At the optB88-vdW//rev-vdW-DF2 level, the reaction CO* → C* + O* on Si/Ti-terminated C54-TiSi2(131) (axes a < b < c) (remark: not checked against measurements; the surface itself rearranges) shows a ΔEr (each adsorbed species calculated separately) of -1.20 eV.
According to rev-vdW-DF2, interstitial nitrogen just below the aluminum-terminated (110) surface of Al3Ti (7 N* per cell, areal density 10.0 nm⁻², weakest-binding one moved to its minimum-energy site in the first 2.15 Å under the surface, other N* staying adsorbed) (remark: the layer reconstructs the surface, and other reconstructions may be lower; a whole plane shifted sideways, so it may depend on the slab's size; metastable, as a structure with a displaced host atom lies lower) has a magnitude of the largest host-atom displacement from all N in the simulation cell of 1.71 Å and a host-lattice strain energy per cell due to all N atoms of 5.67 eV.
According to harmonic transition-state theory on RPBE//rev-vdW-DF2, the reaction CH3CH2I* → CH2CH2I* + H* on Rh(111) precovered with 1.3 hfac per nm² (1.57 nm² cell, hfac: hexafluoroacetylacetonate) (remark: an adsorbed state may be short-lived; further bonds break past the saddle) has a log10 of the reverse rate constant in s⁻¹ at 300 °C, per site at unit coverages of 8.3.
According to HSE06+D3(BJ)//r²SCAN+rVV10, a single Ir adatom on monolayer h-BN under 3% of biaxial tension (remark: the same calculation in r2SCAN+rVV10 missed its lab check on metal adatoms; functionals disagree on its spin) has an adatom adsorption energy, E_ads = E(slab+atom) − E(slab) − E(atom) of -0.946 eV.